monoclinic Hf0.5Zr0.5O2, space group P21/c, with Ti substituted on 6.25% of the cation sublattice, clamped to the polar phase's (111) plane at -2% biaxial strain, in its own lowest orientation, one quasi-random Hf15Zr15Ti2O64 cell
functional: r2SCAN+rVV10
remark: the monoclinic phase is strongly distorted
mean BEC of Ti: 5.27 e
mean BEC of Hf: 5.22 e
mean BEC of Zr: 5.31 e
mean BEC of O: -2.63 e

HfO2, tetragonal, S.G. P42/nmc, 6.25% of cation sites occupied by Ti, clamped to the polar phase's (111) plane at +2% biaxial strain, in its own lowest orientation, one quasi-random Hf30Ti2O64 cell
functional: r2SCAN+rVV10
remark: the tetragonal cell is distorted, and is tetragonal only on average
mean BEC of Ti: 5.17 e
mean BEC of Hf: 5.23 e
mean BEC of O: -2.62 e

monoclinic (P21/c) ZrO2 with Ti on 37.5% of the cation sites, stress-free, one quasi-random Zr20Ti12O64 cell
functional: r2SCAN+rVV10
mean BEC of Ti: 5.21 e
mean BEC of Zr: 5.44 e
mean BEC of O: -2.68 e

monoclinic HfO2, space group P21/c, with Ti substituted on 37.5% of the cation sublattice, stress-free, one quasi-random Hf20Ti12O64 cell
functional: r2SCAN+rVV10
mean BEC of Ti: 5.17 e
mean BEC of Hf: 5.31 e
mean BEC of O: -2.63 e